Compound	Case	Method	Remark	ΔE_ads relative to the clean surface (positive = weaker adsorption) [eV]
N2 adsorbed on Ru(0001) precovered with 1,5-cyclooctadiene at 1.3 molecules per nm²	1.59 nm² cell, cod: 1,5-cyclooctadiene	optB88-vdW//rev-vdW-DF2	the same calculation in rev-vdW-DF2 missed its lab check on clean surfaces; the clean surface's cell may differ in width	-0.04
SiH2I2* on Ni/Si-terminated NiSi(111) precovered with 2.6 PF3/nm²	1.16 nm² cell	RPBE//rev-vdW-DF2	the same calculation in rev-vdW-DF2 missed its lab check on clean surfaces; it may split as it lands; an adsorbed state may be short-lived	0.14
NH3 coadsorbed with EtCp on Ir(211) (EtCp preadsorbed at 1.6 nm⁻²)	1.82 nm² cell	optB88-vdW//rev-vdW-DF2	the same calculation in rev-vdW-DF2 missed its lab check on clean surfaces; the clean surface's cell may differ in width	0.32
Rh(CH2CHCH2)3 adsorbed on Rh(111) precovered with 5.1 O per nm²	1.57 nm² cell	optB88-vdW//rev-vdW-DF2	the same calculation in rev-vdW-DF2 missed its lab check on clean surfaces; an adsorbed state may be short-lived; it may split as it lands; it binds differently on the clean surface	0.38
HCO on (CH3)3CN/Mo(110) at a precoverage of 2.9 (CH3)3CN/nm²	1.75 nm² cell	RPBE//rev-vdW-DF2	the same calculation in rev-vdW-DF2 missed its lab check on clean surfaces; the clean surface's cell may differ in width	0.54